| compound | case | method | remark | result |
|---|---|---|---|---|
| a single Pb adatom on Ru(10-10) | - | transition-state theory on r2SCAN+rVV10 with PBEsol's prefactor | this method missed its lab check on barriers; the slab's magnetism may be an artefact | rate per path of hopping in the second easiest direction (25 °C) 5e-06 s⁻¹; rate per path of hopping in the second easiest direction (100 °C) 0.016 s⁻¹; rate per path of hopping in the second easiest direction (250 °C) 150 s⁻¹; rate per path of hopping in the second easiest direction (400 °C) 25000 s⁻¹ |
| H₃PO₄-mediated Sn–O bond scission in the SnO₂ model cluster Sn(OH)₃-OSn(OH)₃ in water | 2 further explicit waters, etchant at 1 mol/L, an alternative to the lowest path found, a path on which the metal first binds the new group | LC-ωPBE-D3(BJ)/SMD//B3LYP-D4 | this method missed its lab check; the metal has fewer neighbors than in many solids, so may react far more easily than its film; the metal may hold too few waters; ωB97M-V's barriers on metals are below measured ones; forms with a further bridge, which can be much lower, were left out | Gibbs energy barrier at 25 °C (largest rise from the reactants or any minimum reached first) 56.4 kJ/mol |
| otherwise clean (110)-oriented InAs surface | reaction Cl* → Cl(g) (desorption of a radical) at a surface In atom, a neighbouring As bears nothing, 1.57 nm² cell | RPBE//r2SCAN+rVV10 | not checked against measurements | desorption energy 2.22 eV |
| reaction Zr(N(CH3)2)3(Cp)* → Zr(CH3NCH2)(N(CH3)2)2(Cp)* + H* on Si-terminated ZrSi2(021) (axes c < a < b) | - | harmonic transition-state theory on r2SCAN+rVV10//rev-vdW-DF2 | the same calculation in rev-vdW-DF2 missed its lab check on barriers; no saddle was found on the path | log10 of the forward rate constant in s⁻¹ (200 °C) 5.4; log10 of the forward rate constant in s⁻¹ (300 °C) 6.9; log10 of the forward rate constant in s⁻¹ (400 °C) 8.0; log10 of the backward rate constant in s⁻¹ (300 °C, per site at unit coverages) -2.2; log10 of the reaction probability per collision from the gas (300 °C) -1.2 |